Simulation summary

| Crystal | Space group | Theory | G-modulus [GPa] | Elastic modulus (E) [GPa] |
|---|---|---|---|---|
| ZnZrN$_2$ | I4$_1$/amd, no. 141 | r²SCAN | 87 | 226 |
| NbNi$_{31}$ | I4/mmm, no. 139 | r²SCAN | 102 | 264 |
| MnCo$_3$Ga$_4$ | P4/mmm, no. 123 | r²SCAN | 70 | 183 |
| Ba$_3$Np$_2$O$_7$ | I4/mmm, no. 139 | r²SCAN | 49 | 128 |